According to r2SCAN+rVV10, Y2Sc2ZrP3 (Cmcm, #63) has a mass density of 4.82 g/cc, an energy relative to competing phases of 108 meV/atom, a cohesive energy per atom of 5.51 eV atom⁻¹ and a DOS(EF) of 0.50 per eV per atom.